First-principles data

compound & case & method & remark & result \\
\hline
the reaction Mo(C6H6)* → Mo* + C6H6* on Mo(110) & - & harmonic transition-state theory on optB88-vdW//rev-vdW-DF2 & the same calculation in rev-vdW-DF2 missed its lab check on barriers; an adsorbate's ring lies on the surface, and has nearly left its metal & log10 of the rate constant of the forward reaction in s⁻¹ at 200 °C 9.4; log10 of the rate constant of the forward reaction in s⁻¹ at 300 °C 10.0; log10 of the rate constant of the forward reaction in s⁻¹ at 400 °C 10.5 \\
reaction Rh(C2H4)2(acac)* → Rh(C2H4)2* + acac* on Rh(211) precovered with 11.2 B per nm² & 1.78 nm² cell, acac: acetylacetonate & harmonic transition-state theory on optB88-vdW//rev-vdW-DF2 & the same calculation in rev-vdW-DF2 missed its lab check on clean surfaces' barriers; may be too fast, as any rise to the separated fragments isn't counted & log10 of the rate constant of the forward reaction in s⁻¹ at 200 °C 8.9; log10 of the rate constant of the forward reaction in s⁻¹ at 300 °C 9.6; log10 of the rate constant of the forward reaction in s⁻¹ at 400 °C 10.2 \\
reaction Ni(tmeda)Cl* + Al(CH3)3Cl* → Ni(tmeda)(CH3)Cl* + Al(CH3)2Cl* on Al/Ni-terminated NiAl(110) & tmeda: tetramethylethylenediamine & harmonic transition-state theory on RPBE//rev-vdW-DF2 & a lower minimum lies just before the saddle; only an estimate, as no saddle converged; further bonds break past the saddle & base-10 logarithm of the per-site forward rate constant in s⁻¹ at 200 °C and unit coverages -3.7; base-10 logarithm of the per-site forward rate constant in s⁻¹ at 300 °C and unit coverages -0.9; base-10 logarithm of the per-site forward rate constant in s⁻¹ at 400 °C and unit coverages 1.1 \\
the reaction cyclo[CCHCH(O)CHCH]* → cyclo[CCCHCH(O)CH]* + H* on Ir(100) & - & harmonic transition-state theory on optB88-vdW//rev-vdW-DF2 & the same calculation in rev-vdW-DF2 missed its lab check on barriers & log10 of the rate constant of the forward reaction in s⁻¹ at 200 °C 8.6; log10 of the rate constant of the forward reaction in s⁻¹ at 300 °C 9.4; log10 of the rate constant of the forward reaction in s⁻¹ at 400 °C 10.0; log10 of the site-normalized backward rate constant in s⁻¹ at unit coverages, 300 °C 8.0 \\
reaction Ti(CH3)2Cp2* → Ti(CH3)Cp2* + CH3* on Si/Ti-terminated C54-TiSi2(131) (axes a < b < c) & - & harmonic transition-state theory on r2SCAN+rVV10//rev-vdW-DF2 & the same calculation in rev-vdW-DF2 missed its lab check on barriers; the barrier may be too low, as DFT didn't follow the whole path & log10 of the rate constant of the forward reaction in s⁻¹ at 200 °C 10.6; log10 of the rate constant of the forward reaction in s⁻¹ at 300 °C 11.2; log10 of the rate constant of the forward reaction in s⁻¹ at 400 °C 11.6; log10 of the reactive sticking coefficient at 300 °C 0.0 \\
reaction Ru(C2H5)Cp(CO)2* + O* → Ru(CH3CH)Cp(CO)2* + OH* on Ru(0001) precovered with 5.0 O per nm² & slab cell with a surface area of 1.59 nm² & harmonic transition-state theory on rev-vdW-DF2 & this method missed its lab check on clean surfaces' barriers; may be too fast, as any rise to the separated fragments isn't counted & base-10 logarithm of the per-site forward rate constant in s⁻¹ at 200 °C and unit coverages 2.2; base-10 logarithm of the per-site forward rate constant in s⁻¹ at 300 °C and unit coverages 4.0; base-10 logarithm of the per-site forward rate constant in s⁻¹ at 400 °C and unit coverages 5.3 \\
reaction IrCl3* + H* → IrCl2* + HCl* on Si-terminated IrSi(011) (axes b < a < c) precovered with 12.7 H per nm² & slab cell with a surface area of 1.57 nm² & harmonic transition-state theory on r2SCAN+rVV10//rev-vdW-DF2 & the same calculation in rev-vdW-DF2 missed its lab check on clean surfaces' barriers; it may split as it lands; the layer rearranges into a higher form than its reference, and a lower one may exist; a lower path may have been missed; may be too fast, as any rise to the separated fragments isn't counted & base-10 logarithm of the per-site forward rate constant in s⁻¹ at 200 °C and unit coverages 1.2; base-10 logarithm of the per-site forward rate constant in s⁻¹ at 300 °C and unit coverages 3.5; base-10 logarithm of the per-site forward rate constant in s⁻¹ at 400 °C and unit coverages 5.0 \\
reaction Al(N(CH3)2)3* → Al(N(CH3)2)2* + N(CH3)2* on Al-terminated θ-CuAl2(001) precovered with 2.2 acac per nm² & 1.83 nm² cell, acac: acetylacetonate & harmonic transition-state theory on optB88-vdW//rev-vdW-DF2 & the same calculation in rev-vdW-DF2 missed its lab check on clean surfaces' barriers; the surface itself rearranges; the layer rearranges into a higher form than its reference, and a lower one may exist; the layer has a lower arrangement that the search missed; may be too fast, as any rise to the separated fragments isn't counted & log10 of the rate constant of the forward reaction in s⁻¹ at 200 °C -4.7; log10 of the rate constant of the forward reaction in s⁻¹ at 300 °C -1.6; log10 of the rate constant of the forward reaction in s⁻¹ at 400 °C 0.6 \\